Computed values

a-SiC:H with 42 at.% H (modeled as Si₄₀C₄₄H₆₀), reaction Si-C + H2S → Si-SH + H-C of one molecule with one Si-C bond, one representative site: d(Si–C) = 1.9 Å, attacked Si neighbors 4 C, leaving C neighbors 2 H + 2 Si, ∠Si–C–X = 106°, 108°, 109° from this bond
functional: rev-vdW-DF2 on r2SCAN+rVV10 geometries
remark: not checked against measurements; the glass is a bond-switching model
ΔE(free molecule + empty glass → pre-reaction complex): 0.54 eV

non-crystalline Ta₃N₅, reaction Ta-N + CH3OH → Ta-OCH3 + H-N of one molecule with one Ta-N bond, for cleavage of one 1.98 Å bond selected for a low transition-state energy, where the attacked Ta has 5 N neighbors and the departing N has 3 Ta neighbors, with angles of 95° and 159° to the bond at that N
functional: rev-vdW-DF2 on r2SCAN+rVV10 geometries
remark: not checked against measurements; a learned potential made the glass; other bonds change too; the search is unsure in glasses with a metal
ΔE(free molecule + empty glass → pre-reaction complex): 0.74 eV

amorphous ZnSnO3, reaction Sn-O + NH3 → Sn-NH2 + H-O of one molecule with one Sn-O bond, at one 1.96 Å bond picked for a low transition state, with the attacked Sn bonded to 5 O, and the leaving O to 1 Sn and 2 Zn at angles of 110° and 112° to the bond
functional: r2SCAN on r2SCAN+rVV10 geometries
remark: not checked against measurements; a learned potential made the glass; other bonds change too; the search is unsure in glasses with a metal; includes a lasting rearrangement of the glass
ΔE(free molecule + empty glass → pre-reaction complex): 0.82 eV

silicon-rich hydrogenated amorphous silicon nitride (SiN:H) with 13% H (modelled as Si52N56H16), reaction Si-H + NH3 → Si-NH2 + H2 of one molecule with one Si-H bond, at one 1.49 Å bond picked as typical, with the attacked Si bonded to 1 H, 2 N and 1 Si, and the leaving H to 1 Si
functional: rev-vdW-DF2 on r2SCAN+rVV10 geometries
remark: not checked against measurements; the glass is a bond-switching model
ΔE(free molecule + empty glass → pre-reaction complex): 0.97 eV

non-crystalline Y₂Si₂O₇, reaction Y-O + NH3 → Y-NH2 + H-O of one molecule with one Y-O bond, one typical site: 2.37 Å bond, attacked Y with 7 O neighbors, leaving O with 1 Si and 2 Y neighbors, angles to the bond 87° and 129°
functional: r2SCAN+rVV10
remark: not checked against measurements; a learned potential made the glass; other bonds change too; the search is unsure in glasses with a metal
ΔE(free molecule + empty glass → pre-reaction complex): 1.75 eV

H-containing amorphous SiOCN (11 at.% H, simulated as Si₄₀O₄₀N₁₈C₁₀H₁₄), reaction Si-C + CH3OH → Si-OCH3 + H-C of one molecule with one Si-C bond, cleavage of one 1.91 Å bond chosen for a low-lying transition state, between an attacked Si bonded to 1 O and 3 C and a leaving C bonded to 4 Si at 106°, 107° and 122° to the cleaved bond
functional: r2SCAN+rVV10
remark: not checked against measurements; the glass is a bond-switching model
ΔE(free molecule + empty glass → pre-reaction complex): -0.63 eV

non-crystalline Si₄O₅N₂, reaction Si-N + HBr → Si-Br + H-N of one molecule with one Si-N bond, attack at Si bearing 3 O and 1 N, one 1.73 Å bond chosen as representative, leaving N attached to 3 Si with its other bonds 111° and 117° from it
functional: PBE0-D3(BJ) on r2SCAN+rVV10 geometries
remark: not checked against measurements; a learned potential made the glass
ΔE(free molecule + empty glass → pre-reaction complex): -0.46 eV

non-crystalline GeSe, reaction Ge-Ge + HCl → Ge-Cl + H-Ge of one molecule with one Ge-Ge bond, one bond, 2.58 Å, low-TS site, attacked Ge: 3 Se, 1 Ge, leaving Ge: 1 Se, 2 Ge, at 93° and 97° to the bond
functional: rev-vdW-DF2 on r2SCAN+rVV10 geometries
remark: not checked against measurements; a learned potential made the glass
ΔE(free molecule + empty glass → pre-reaction complex): 0.22 eV

amorphous GeSe2, reaction Se-Se + H2S → Se-SH + H-Se of one molecule with one Se-Se bond, at one 2.34 Å bond picked for a low transition state, with the attacked Se bonded to 1 Se and 1 Ge, and the leaving Se to 1 Se and 1 Ge at an angle of 102° to the bond
functional: PBE0-D3(BJ) on r2SCAN+rVV10 geometries
remark: not checked against measurements; a learned potential made the glass
ΔE(free molecule + empty glass → pre-reaction complex): -0.35 eV

amorphous SiO2 with one OH group to six Si (modelled as Si36O75H6), reaction Si-OH + CH3OH → Si-OCH3 + H2O of one molecule with one Si-OH bond, at one 1.61 Å bond picked as typical, with the attacked Si bonded to 4 O, and the leaving O to 1 H and 1 Si at an angle of 127° to the bond
functional: rev-vdW-DF2 on r2SCAN+rVV10 geometries
remark: not checked against measurements; the glass is a bond-switching model
ΔE(free molecule + empty glass → pre-reaction complex): -0.42 eV

organosilicate glass (SiCOH) with 25% of the bridging O atoms replaced by CH₂ (Si₃₂C₁₆O₄₈H₃₂ supercell), reaction Si-C + HBr → Si-Br + H-C of one molecule with one Si-C bond, for one representative 1.85 Å Si–C bond, attacked Si coordinated by 2 O and 2 C, leaving C by 2 H and 2 Si, at 110°, 110° and 111° to the breaking bond
functional: PBE0-D3(BJ) on r2SCAN+rVV10 geometries
remark: not checked against measurements; the glass is a bond-switching model
ΔE(free molecule + empty glass → pre-reaction complex): -0.57 eV

non-crystalline TeO₂, reaction Te-O + NH3 → Te-NH2 + H-O of one molecule with one Te-O bond, at one 1.84 Å bond picked for a low transition state, with the attacked Te bonded to 4 O, and the leaving O to 1 Te
functional: rev-vdW-DF2 on r2SCAN+rVV10 geometries
remark: not checked against measurements; a learned potential made the glass
ΔE(free molecule + empty glass → pre-reaction complex): 0.30 eV

carbon-doped oxide (SiCOH) with one CH3 for every three Si (amorphous Si₃₀C₁₀O₅₅H₃₀ model), reaction Si-O + H2S → Si-SH + H-O of one molecule with one Si-O bond, local geometry of one site selected for a low transition state: Si–O 1.63 Å, Si–O–Si 126°, 4 O nearest neighbours at the attacked Si, 2 Si at the leaving O
functional: rev-vdW-DF2 on r2SCAN+rVV10 geometries
remark: not checked against measurements; the glass is a bond-switching model
ΔE(free molecule + empty glass → pre-reaction complex): -0.46 eV

non-crystalline HfAl₂O₅, reaction Hf-O + NH3 → Hf-NH2 + H-O of one molecule with one Hf-O bond, one typical site: 2.12 Å bond, attacked Hf with 6 O neighbors, leaving O with 2 Al and 1 Hf neighbors, angles to the bond 117° and 132°
functional: r2SCAN on r2SCAN+rVV10 geometries
remark: not checked against measurements; a learned potential made the glass; other bonds change too; the search is unsure in glasses with a metal
ΔE(free molecule + empty glass → pre-reaction complex): 0.68 eV

Si₄₂C₁₀O₆₄ model of amorphous silicon oxycarbide containing 9 at.% carbon and no hydrogen, reaction Si-O + H2S → Si-SH + H-O of one molecule with one Si-O bond, site selected for a low-energy activated complex, Si–O distance 1.68 Å, first shell of 3 O and 1 C for the attacked Si and 2 Si for the leaving O, Si–O–Si = 125°
functional: rev-vdW-DF2 on r2SCAN+rVV10 geometries
remark: not checked against measurements; the glass is a bond-switching model
ΔE(free molecule + empty glass → pre-reaction complex): -0.48 eV

non-crystalline In₂O₃, reaction In-O + NH3 → In-NH2 + H-O of one molecule with one In-O bond, at one representative 2.16 Å In–O bond, attacked In coordinated by 6 O, leaving O by 4 In at 100°, 110° and 127° to that bond
functional: PBE0-D3(BJ) on r2SCAN+rVV10 geometries
remark: not checked against measurements; a learned potential made the glass; other bonds change too; the search is unsure in glasses with a metal
ΔE(free molecule + empty glass → pre-reaction complex): 1.90 eV

amorphous As2Se3, reaction Se-Se + H2 → Se-H + H-Se of one molecule with one Se-Se bond, at one 2.36 Å bond picked as typical, with the attacked Se bonded to 1 Se and 1 As, and the leaving Se to 1 Se and 1 As at an angle of 108° to the bond
functional: PBE0-D3(BJ) on r2SCAN+rVV10 geometries
remark: not checked against measurements; a learned potential made the glass
ΔE(free molecule + empty glass → pre-reaction complex): 0.38 eV

non-crystalline HfSiO₄, reaction Si-O + H2S → Si-SH + H-O of one molecule with one Si-O bond, at a single 1.61 Å bond chosen to give a low transition state and a low product, with the attacked Si bonded to 4 O and the departing O bonded to 1 Si and 1 Hf at 137° to the bond
functional: r2SCAN on r2SCAN+rVV10 geometries
remark: not checked against measurements; a learned potential made the glass; other bonds change too; the search is unsure in glasses with a metal
ΔE(free molecule + empty glass → pre-reaction complex): -0.09 eV

amorphous La2Si2O7, reaction Si-O + H2 → Si-H + H-O of one molecule with one Si-O bond, at one 1.64 Å bond picked for a low product, with the attacked Si bonded to 4 O, and the leaving O to 1 Si and 2 La at angles of 96° and 108° to the bond
functional: r2SCAN on r2SCAN+rVV10 geometries
remark: not checked against measurements; a learned potential made the glass; other bonds change too; the search is unsure in glasses with a metal
ΔE(free molecule + empty glass → pre-reaction complex): 0.31 eV

non-crystalline Nb₂O₅, reaction Nb-O + CH3OH → Nb-OCH3 + H-O of one molecule with one Nb-O bond, for cleavage of one 3.39 Å bond selected for a low transition-state energy, where the attacked Nb has 5 O neighbors and the departing O has 2 Nb neighbors, with angles of 113° and 134° to the bond at that O
functional: rev-vdW-DF2 on r2SCAN+rVV10 geometries
remark: not checked against measurements; a learned potential made the glass; other bonds change too; the search is unsure in glasses with a metal; counted from a lower form of the glass
ΔE(free molecule + empty glass → pre-reaction complex): -0.57 eV

a-SiO_x with x = 1.75 (simulation cell: Si₄₀O₇₀), reaction Si-Si + H2 → Si-H + H-Si of one molecule with one Si-Si bond, cleaving one typical 2.35 Å bond, attacked Si center with 3 O and 1 Si ligands, leaving Si with 3 O and 1 Si, angles to the bond at the leaving atom 105°, 112° and 116°
functional: PBE0-D3(BJ) on r2SCAN+rVV10 geometries
remark: not checked against measurements; the glass is a bond-switching model
ΔE(free molecule + empty glass → pre-reaction complex): -0.13 eV